DFT results

r2SCAN gives GdPdTl (No. 189) an interband ε2 (0.5 eV) of 46, an interband ε2 (0.75 eV) of 29, an interband ε2 (1 eV) of 30, an interband ε2 (1.25 eV) of 28, an interband ε2 (1.5 eV) of 24 and an interband ε2 (2 eV) of 18. r²SCAN+rVV10 shifted to the HSE06 gap predicts that RbNdSnBr6 (No. 149) has a refractive index at 589 nm (across c) of 2.00 and a refractive index at 589 nm (along c) of 1.93. r²SCAN+U predicts that CuCoAlO4 (No. 91) has a largest spin moment within a sphere of 2.43 μB and a best other order less best altermagnet of -30 meV per magnetic atom. r²SCAN+rVV10 gives CsLaMnTe3 (Cmcm) a magnetic moment of 0.00 μB/atom. r2SCAN predicts that Mn2IrSi (No. 216) has a states at the Fermi level per eV per atom of its element (Mn 3d) of 0.62, a states at the Fermi level per eV per atom of its element (Ir 5d) of 0.58 and a states at the Fermi level per eV per atom of its element (Si 3p) of 0.35. r²SCAN+rVV10 predicts that KRaAs (No. 62) has a mean Bader charge (K) of 0.72 e, a mean Bader charge (Ra) of 1.26 e and a mean Bader charge (As) of -1.99 e. r²SCAN+rVV10 gives C17H15NO4 (No. 1) an electron mass (at 9° from the normal to the bc plane) of 5.6 m_e, an electron mass (at 17° from [01−1]) of 8.7 m_e and an electron mass (at 14° from [011]) of 24 m_e. r²SCAN+rVV10 predicts that InAl4Te7 (No. 31) has a sizes of spin moments (with spin-orbit coupling, In) of 0.18 μB. r²SCAN+rVV10 gives KTbS2 (R-3m) a formation energy of -2.20 eV/atom. r²SCAN+rVV10 gives CsCl-type EuTe a nearest neighbours (Eu–Te) of 3.44 Å. r²SCAN+U predicts that Co2PaReO8 (No. 65) has an electron effective mass of 2.10 m_e. r2SCAN predicts that Sc2NiPt3Ga2 (No. 156) has a plasma frequency of 4.54 eV, a rms Fermi velocity of 4.47 ×10⁵ m/s, a resistivity times mean free path of 12.2 ×10⁻¹⁶ Ω m², a lowest plasma frequency of 3.48 eV, a highest plasma frequency of 4.99 eV and a resistivity times mean free path along best axis of 10.2 ×10⁻¹⁶ Ω m². r2SCAN gives SrCa2MoO6 (P21/c) a quadrupole coupling size (Ca) of 3.14 MHz, a highest NQR line (Ca) of 0.615 MHz, a field gradient Vzz (Mo) of -4.53 ×10²¹ V/m², a field gradient's asymmetry (Mo) of 0.51, a quadrupole coupling size (Mo) of 2.41 MHz and a highest NQR line (Mo) of 0.691 MHz. r2SCAN gives HfVSi (No. 139) an elastic constant (C11) of 196 GPa, an elastic constant (C12) of 168 GPa, an elastic constant (C13) of 76.1 GPa, an elastic constant (C33) of 320 GPa, an elastic constant (C44) of 114 GPa and an elastic constant (C66) of 169 GPa. r2SCAN gives TiV5 (No. 12) a volume of 14.4 Å³/atom. r2SCAN gives Heusler Co2TiSn a permittivity at 633 nm (ε1) of 35 and a permittivity at 633 nm (ε2) of 21. r2SCAN gives Sr2NiIn2Sn4 (No. 139) a unscreened plasma energy of free electrons of 4.77 eV, a least unscreened plasma energy over polarisations of 3.89 eV, a lowest plasmon of 12.04 eV, a plasmonic quality −ε1/ε2 at 633 nm of 0.69, a sunlight absorbed by an opaque piece of 30 % and a daylight through a 10 nm film of 21 %. r2SCAN gives Zr7Bi (No. 225) a shear modulus of 35.8 GPa, a Young's modulus of 95.5 GPa, a Poisson ratio of 0.33, a density of 7.61 g/cm³, a hydrostatic bulk modulus of 95.4 GPa and a universal anisotropy index of 2.0. r²SCAN+U gives CoTi(PO4)2 (No. 1) an electrons per atom (filled shells, Co 3d) of 7.1, a band centre from the valence band top (filled shells, Co 3d) of -3.37 eV, an electrons per atom (filled shells, Ti 3d) of 1.9, a band centre from the valence band top (filled shells, Ti 3d) of -5.51 eV, an electrons per atom (filled shells, P 3p) of 1.0 and a band centre from the valence band top (filled shells, P 3p) of -6.66 eV. r2SCAN gives CeAcPa2O8 (No. 119) an other spins edge below the valence band top of 3.03 eV and an other spins edge above the conduction band bottom of 0.01 eV. r²SCAN+rVV10 predicts that C15H12ClN3O (No. 2) has a distance to the next valence band of 0.01 eV. r²SCAN shifted to the HSE06 gap gives CaAg2TiS4 (No. 121) a refractive index at 589 nm (across c) of 2.71 and a refractive index at 589 nm (along c) of 2.82. r2SCAN gives Hf3N2 (No. 160) a shear modulus of 103 GPa, a Young's modulus of 265 GPa, a Poisson ratio of 0.29, a density of 13.5 g/cm³, a hydrostatic bulk modulus of 212 GPa and a universal anisotropy index of 1.1. r²SCAN+U gives SrCr2(SeO3)4 (No. 10) a mean Bader basin volume (Sr) of 17.4 Å³, a mean Bader basin volume (Cr) of 7.7 Å³, a mean Bader basin volume (Se) of 14.6 Å³ and a mean Bader basin volume (O) of 14.5 Å³.